Calculations on ErRu₂In (#225) with r²SCAN yield a d component of the Er local density of states at the Fermi level of 0.40 per eV per Er atom.